r²SCAN gives Pt on Ge's site in rutile GeO2 (P42/mnm) a Bader charge of the Pt atom (defect charge +2) of 1.93 e, a Bader charge of the Pt atom (defect charge +1) of 1.93 e and a Bader charge of the Pt atom (defect charge 0) of 1.76 e. r2SCAN+rVV10 gives Pt on Cd's site in Mg3CdTe4 (P-43m) (an ordered alloy) (remark: this charge state isn't settled) a Bader charge of the Pt atom (defect charge +1) of -0.22 e and a Bader charge of the Pt atom (defect charge 0) of -0.27 e. r2SCAN+rVV10 predicts that platinum in an interstitial position (Ptᵢ) in 2H-molybdenum ditelluride has a Bader charge of the Pt atom (defect charge 0) of -0.61 e.